1. non-crystalline MoO3 bearing 4.1 surface OH per nm² as a stand-in for the native oxide of Mo metal in comparison with non-crystalline SiO2 bearing 4.1 surface OH per nm², initial uptake of dichlorobis(cyclopentadienyl)hafnium with no inhibitor, at 10 Pa precursor: transition-state theory on r2SCAN+rVV10 (no better than guessing on published processes) (remark: this method missed its lab check on sticking probabilities; first steps on ideal surfaces, not a film's selectivity; one patch of a glass that a learned potential made; the limits are for a further step that takes 1 s or no time; the reference surface relaxed to a lower form; the slab has a lower form; this approach missed its lab check on selectivity; uptake on SiO2 may be too low; uptake on oxidised Mo is rough) lower limit of the base-10 logarithm of the rate of uptake on oxidised Mo relative to that on SiO2 at 150 °C 0.0, upper limit of log10 of the uptake rate on oxidized Mo over that on SiO2 at 150 °C 2.0